First-principles data

Q: What does r²SCAN give for wurtzite-derived Zn2PN3?
A: The highest principal lattice thermal conductivity (LTC) at room temperature from an r2SCAN phonon BTE calculation is 33.73 W m⁻¹ K⁻¹.

Task: estimate the r²SCAN result for PtVB5As2P4O26 (space group P2) (temperature: 300).
Answer: highest principal lattice thermal conductivity (LTC) at room temperature from an r2SCAN phonon BTE calculation 14.79 W m⁻¹ K⁻¹, Tr(κL)/3 of the isotopically pure material at room temperature (BTE, r2SCAN functional) 11.01 W m⁻¹ K⁻¹, relative weight of four-phonon processes in the scattering of heat-conducting phonons at room temperature (r2SCAN Boltzmann transport) 13.0 %, Λ50 at room temperature (phonon BTE, r2SCAN) 26.7 nm, lattice contribution to the thermal conductivity along a at room temperature (Boltzmann transport, r2SCAN functional) 14.77 W m⁻¹ K⁻¹ and lattice thermal conductivity along the b axis at room temperature (BTE, r2SCAN) 3.89 W m⁻¹ K⁻¹

Task: estimate the r²SCAN result for MgGeP2 (space group I-42d) (temperature: 300).
Answer: highest principal lattice thermal conductivity (LTC) at room temperature from an r2SCAN phonon BTE calculation 25.80 W m⁻¹ K⁻¹, Tr(κL)/3 of the isotopically pure material at room temperature (BTE, r2SCAN functional) 24.96 W m⁻¹ K⁻¹, relative weight of four-phonon processes in the scattering of heat-conducting phonons at room temperature (r2SCAN Boltzmann transport) 6.4 %, Λ50 at room temperature (phonon BTE, r2SCAN) 195.7 nm, lattice contribution to the thermal conductivity along a at room temperature (Boltzmann transport, r2SCAN functional) 22.54 W m⁻¹ K⁻¹ and lattice thermal conductivity along the b axis at room temperature (BTE, r2SCAN) 22.54 W m⁻¹ K⁻¹

Q: What does r²SCAN+rVV10 give for PtGeS (space group Pca21) (temperature: 300)?
A: The highest principal lattice thermal conductivity (LTC) at room temperature from an r2SCAN phonon BTE calculation is 29.06 W m⁻¹ K⁻¹, the Tr(κL)/3 of the isotopically pure material at room temperature (BTE, r2SCAN functional) is 26.75 W m⁻¹ K⁻¹, the relative weight of four-phonon processes in the scattering of heat-conducting phonons at room temperature (r2SCAN Boltzmann transport) is 3.0 %, the Λ50 at room temperature (phonon BTE, r2SCAN) is 154.3 nm, the lattice contribution to the thermal conductivity along a at room temperature (Boltzmann transport, r2SCAN functional) is 26.08 W m⁻¹ K⁻¹ and the lattice thermal conductivity along the b axis at room temperature (BTE, r2SCAN) is 21.93 W m⁻¹ K⁻¹.

Q: What does r²SCAN give for Cs4Mg3Br4Cl6 (space group Cmce) (temperature: 300)?
A: The highest principal lattice thermal conductivity (LTC) at room temperature from an r2SCAN phonon BTE calculation is 0.40 W m⁻¹ K⁻¹, the Tr(κL)/3 of the isotopically pure material at room temperature (BTE, r2SCAN functional) is 0.35 W m⁻¹ K⁻¹, the relative weight of four-phonon processes in the scattering of heat-conducting phonons at room temperature (r2SCAN Boltzmann transport) is 17.4 %, the Λ50 at room temperature (phonon BTE, r2SCAN) is 5.7 nm, the lattice contribution to the thermal conductivity along a at room temperature (Boltzmann transport, r2SCAN functional) is 0.37 W m⁻¹ K⁻¹ and the lattice thermal conductivity along the b axis at room temperature (BTE, r2SCAN) is 0.27 W m⁻¹ K⁻¹.

Q: What does r²SCAN give for BeWO4 (space group I41/amd) (temperature: 300, grain: 20)?
A: The highest principal lattice thermal conductivity (LTC) at room temperature from an r2SCAN phonon BTE calculation is 23.97 W m⁻¹ K⁻¹, the Tr(κL)/3 of the isotopically pure material at room temperature (BTE, r2SCAN functional) is 22.83 W m⁻¹ K⁻¹, the relative weight of four-phonon processes in the scattering of heat-conducting phonons at room temperature (r2SCAN Boltzmann transport) is 2.5 %, the Λ50 at room temperature (phonon BTE, r2SCAN) is 87.5 nm, the lattice contribution to the thermal conductivity along a at room temperature (Boltzmann transport, r2SCAN functional) is 23.97 W m⁻¹ K⁻¹ and the lattice thermal conductivity along the b axis at room temperature (BTE, r2SCAN) is 23.97 W m⁻¹ K⁻¹.

Q: What does r²SCAN give for ZnBe3O4 (space group I-42m) (temperature: 300, grain: 20)?
A: The highest principal lattice thermal conductivity (LTC) at room temperature from an r2SCAN phonon BTE calculation is 40.78 W m⁻¹ K⁻¹, the Tr(κL)/3 of the isotopically pure material at room temperature (BTE, r2SCAN functional) is 41.53 W m⁻¹ K⁻¹, the relative weight of four-phonon processes in the scattering of heat-conducting phonons at room temperature (r2SCAN Boltzmann transport) is 3.2 %, the Λ50 at room temperature (phonon BTE, r2SCAN) is 139.3 nm, the lattice contribution to the thermal conductivity along a at room temperature (Boltzmann transport, r2SCAN functional) is 38.77 W m⁻¹ K⁻¹ and the lattice thermal conductivity along the b axis at room temperature (BTE, r2SCAN) is 38.77 W m⁻¹ K⁻¹.

Q: What does r²SCAN give for ordered Ta1.5Nb0.5O3 (space group P-1) (temperature: 300, grain: 50)?
A: The highest principal lattice thermal conductivity (LTC) at room temperature from an r2SCAN phonon BTE calculation is 14.16 W m⁻¹ K⁻¹, the Tr(κL)/3 of the isotopically pure material at room temperature (BTE, r2SCAN functional) is 13.54 W m⁻¹ K⁻¹, the relative weight of four-phonon processes in the scattering of heat-conducting phonons at room temperature (r2SCAN Boltzmann transport) is 1.6 %, the Λ50 at room temperature (phonon BTE, r2SCAN) is 136.2 nm, the lattice contribution to the thermal conductivity along a at room temperature (Boltzmann transport, r2SCAN functional) is 12.95 W m⁻¹ K⁻¹ and the lattice thermal conductivity along the b axis at room temperature (BTE, r2SCAN) is 13.68 W m⁻¹ K⁻¹.

Task: estimate the r²SCAN result for PtVB5P6O26 (space group P2) (temperature: 300).
Answer: highest principal lattice thermal conductivity (LTC) at room temperature from an r2SCAN phonon BTE calculation 17.92 W m⁻¹ K⁻¹, Tr(κL)/3 of the isotopically pure material at room temperature (BTE, r2SCAN functional) 13.05 W m⁻¹ K⁻¹, relative weight of four-phonon processes in the scattering of heat-conducting phonons at room temperature (r2SCAN Boltzmann transport) 12.5 %, Λ50 at room temperature (phonon BTE, r2SCAN) 27.7 nm, lattice contribution to the thermal conductivity along a at room temperature (Boltzmann transport, r2SCAN functional) 17.87 W m⁻¹ K⁻¹ and lattice thermal conductivity along the b axis at room temperature (BTE, r2SCAN) 4.16 W m⁻¹ K⁻¹

Q: What does r²SCAN give for NaLaFe6Pd2Sb24 (space group R-3) (temperature: 300)?
A: The highest principal lattice thermal conductivity (LTC) at room temperature from an r2SCAN phonon BTE calculation is 3.58 W m⁻¹ K⁻¹, the Tr(κL)/3 of the isotopically pure material at room temperature (BTE, r2SCAN functional) is 3.34 W m⁻¹ K⁻¹, the relative weight of four-phonon processes in the scattering of heat-conducting phonons at room temperature (r2SCAN Boltzmann transport) is 9.0 %, the Λ50 at room temperature (phonon BTE, r2SCAN) is 87.8 nm, the lattice contribution to the thermal conductivity along a at room temperature (Boltzmann transport, r2SCAN functional) is 3.20 W m⁻¹ K⁻¹ and the lattice thermal conductivity along the b axis at room temperature (BTE, r2SCAN) is 3.20 W m⁻¹ K⁻¹.

Q: What does r²SCAN give for MnGe2O6 (space group Pnnm) (temperature: 300, grain: 20) (remark: without scattering by spins)?
A: The highest principal lattice thermal conductivity (LTC) at room temperature from an r2SCAN phonon BTE calculation is 54.80 W m⁻¹ K⁻¹, the Tr(κL)/3 of the isotopically pure material at room temperature (BTE, r2SCAN functional) is 37.54 W m⁻¹ K⁻¹, the lattice contribution to the thermal conductivity along a at room temperature (Boltzmann transport, r2SCAN functional) is 24.14 W m⁻¹ K⁻¹, the lattice thermal conductivity along the b axis at room temperature (BTE, r2SCAN) is 29.47 W m⁻¹ K⁻¹ and the c-axis lattice thermal conductivity at room temperature from the Boltzmann transport equation with r2SCAN is 54.80 W m⁻¹ K⁻¹.

Q: What does r²SCAN give for BeAlF5 (space group C2/c) (temperature: 300)?
A: The highest principal lattice thermal conductivity (LTC) at room temperature from an r2SCAN phonon BTE calculation is 11.51 W m⁻¹ K⁻¹, the Tr(κL)/3 of the isotopically pure material at room temperature (BTE, r2SCAN functional) is 8.31 W m⁻¹ K⁻¹, the relative weight of four-phonon processes in the scattering of heat-conducting phonons at room temperature (r2SCAN Boltzmann transport) is 11.6 %, the Λ50 at room temperature (phonon BTE, r2SCAN) is 10.3 nm, the lattice contribution to the thermal conductivity along a at room temperature (Boltzmann transport, r2SCAN functional) is 11.04 W m⁻¹ K⁻¹ and the lattice thermal conductivity along the b axis at room temperature (BTE, r2SCAN) is 4.60 W m⁻¹ K⁻¹.

Q: What does r²SCAN give for MgAl4SiP6 (space group I212121)?
A: The highest principal lattice thermal conductivity (LTC) at room temperature from an r2SCAN phonon BTE calculation is 46.97 W m⁻¹ K⁻¹.

Q: What does r²SCAN+rVV10 give for ordered Cd0.8Zn0.2Te (space group R3m)?
A: The highest principal lattice thermal conductivity (LTC) at room temperature from an r2SCAN phonon BTE calculation is 3.72 W m⁻¹ K⁻¹.

Q: What does r²SCAN give for PtGa2O5 (space group C2/m) (temperature: 300)?
A: The highest principal lattice thermal conductivity (LTC) at room temperature from an r2SCAN phonon BTE calculation is 32.12 W m⁻¹ K⁻¹, the Tr(κL)/3 of the isotopically pure material at room temperature (BTE, r2SCAN functional) is 18.07 W m⁻¹ K⁻¹, the relative weight of four-phonon processes in the scattering of heat-conducting phonons at room temperature (r2SCAN Boltzmann transport) is 5.0 %, the Λ50 at room temperature (phonon BTE, r2SCAN) is 60.7 nm, the lattice contribution to the thermal conductivity along a at room temperature (Boltzmann transport, r2SCAN functional) is 6.76 W m⁻¹ K⁻¹ and the lattice thermal conductivity along the b axis at room temperature (BTE, r2SCAN) is 32.12 W m⁻¹ K⁻¹.

Q: What does r²SCAN give for Al4Ge3O12 (space group C2/m) (temperature: 300)?
A: The highest principal lattice thermal conductivity (LTC) at room temperature from an r2SCAN phonon BTE calculation is 38.04 W m⁻¹ K⁻¹, the Tr(κL)/3 of the isotopically pure material at room temperature (BTE, r2SCAN functional) is 24.52 W m⁻¹ K⁻¹, the relative weight of four-phonon processes in the scattering of heat-conducting phonons at room temperature (r2SCAN Boltzmann transport) is 2.3 %, the Λ50 at room temperature (phonon BTE, r2SCAN) is 64.1 nm, the lattice contribution to the thermal conductivity along a at room temperature (Boltzmann transport, r2SCAN functional) is 17.37 W m⁻¹ K⁻¹ and the lattice thermal conductivity along the b axis at room temperature (BTE, r2SCAN) is 38.04 W m⁻¹ K⁻¹.

Task: estimate the r²SCAN result for Mg3V2O8 (space group Cmce).
Answer: highest principal lattice thermal conductivity (LTC) at room temperature from an r2SCAN phonon BTE calculation 10.59 W m⁻¹ K⁻¹ and increase in κL from natural abundance to isotopically pure at room temperature in r2SCAN 0.5 %

Task: estimate the r²SCAN+rVV10 result for RbTlGa2Te3 (space group C2/m) (temperature: 300).
Answer: highest principal lattice thermal conductivity (LTC) at room temperature from an r2SCAN phonon BTE calculation 0.91 W m⁻¹ K⁻¹, Tr(κL)/3 of the isotopically pure material at room temperature (BTE, r2SCAN functional) 0.63 W m⁻¹ K⁻¹, relative weight of four-phonon processes in the scattering of heat-conducting phonons at room temperature (r2SCAN Boltzmann transport) 22.1 %, Λ50 at room temperature (phonon BTE, r2SCAN) 6.1 nm, lattice contribution to the thermal conductivity along a at room temperature (Boltzmann transport, r2SCAN functional) 0.73 W m⁻¹ K⁻¹ and lattice thermal conductivity along the b axis at room temperature (BTE, r2SCAN) 0.44 W m⁻¹ K⁻¹

Task: estimate the r²SCAN result for MgHfS3 (space group R3c) (temperature: 300).
Answer: highest principal lattice thermal conductivity (LTC) at room temperature from an r2SCAN phonon BTE calculation 4.35 W m⁻¹ K⁻¹, Tr(κL)/3 of the isotopically pure material at room temperature (BTE, r2SCAN functional) 3.65 W m⁻¹ K⁻¹, relative weight of four-phonon processes in the scattering of heat-conducting phonons at room temperature (r2SCAN Boltzmann transport) 7.4 %, Λ50 at room temperature (phonon BTE, r2SCAN) 49.5 nm, lattice contribution to the thermal conductivity along a at room temperature (Boltzmann transport, r2SCAN functional) 3.28 W m⁻¹ K⁻¹ and lattice thermal conductivity along the b axis at room temperature (BTE, r2SCAN) 3.28 W m⁻¹ K⁻¹

Task: estimate the r²SCAN result for RbNaMgBr2Cl2 (space group Pmc2_1) (temperature: 300).
Answer: highest principal lattice thermal conductivity (LTC) at room temperature from an r2SCAN phonon BTE calculation 1.00 W m⁻¹ K⁻¹, Tr(κL)/3 of the isotopically pure material at room temperature (BTE, r2SCAN functional) 0.70 W m⁻¹ K⁻¹, relative weight of four-phonon processes in the scattering of heat-conducting phonons at room temperature (r2SCAN Boltzmann transport) 11.5 %, Λ50 at room temperature (phonon BTE, r2SCAN) 7.6 nm, lattice contribution to the thermal conductivity along a at room temperature (Boltzmann transport, r2SCAN functional) 1.00 W m⁻¹ K⁻¹ and lattice thermal conductivity along the b axis at room temperature (BTE, r2SCAN) 0.54 W m⁻¹ K⁻¹

Q: What does r²SCAN+rVV10 give for YGeSbTe4 (space group P2_1/m)?
A: The highest principal lattice thermal conductivity (LTC) at room temperature from an r2SCAN phonon BTE calculation is 3.01 W m⁻¹ K⁻¹.

Q: What does r²SCAN give for Tm3YO6 (space group Ia-3) (temperature: 300)?
A: The highest principal lattice thermal conductivity (LTC) at room temperature from an r2SCAN phonon BTE calculation is 13.18 W m⁻¹ K⁻¹, the Tr(κL)/3 of the isotopically pure material at room temperature (BTE, r2SCAN functional) is 13.20 W m⁻¹ K⁻¹, the relative weight of four-phonon processes in the scattering of heat-conducting phonons at room temperature (r2SCAN Boltzmann transport) is 2.0 %, the Λ50 at room temperature (phonon BTE, r2SCAN) is 140.5 nm, the lattice contribution to the thermal conductivity along a at room temperature (Boltzmann transport, r2SCAN functional) is 13.18 W m⁻¹ K⁻¹ and the lattice thermal conductivity along the b axis at room temperature (BTE, r2SCAN) is 13.18 W m⁻¹ K⁻¹.

Task: estimate the r²SCAN result for Zn2AuGaTe4 (space group I-42m) (temperature: 300).
Answer: highest principal lattice thermal conductivity (LTC) at room temperature from an r2SCAN phonon BTE calculation 1.58 W m⁻¹ K⁻¹, Tr(κL)/3 of the isotopically pure material at room temperature (BTE, r2SCAN functional) 1.49 W m⁻¹ K⁻¹, relative weight of four-phonon processes in the scattering of heat-conducting phonons at room temperature (r2SCAN Boltzmann transport) 27.4 %, Λ50 at room temperature (phonon BTE, r2SCAN) 28.1 nm, lattice contribution to the thermal conductivity along a at room temperature (Boltzmann transport, r2SCAN functional) 1.58 W m⁻¹ K⁻¹ and lattice thermal conductivity along the b axis at room temperature (BTE, r2SCAN) 1.58 W m⁻¹ K⁻¹

Task: estimate the r²SCAN result for ordered BeTe0.6Se0.4 (space group I-4m2).
Answer: highest principal lattice thermal conductivity (LTC) at room temperature from an r2SCAN phonon BTE calculation 41.85 W m⁻¹ K⁻¹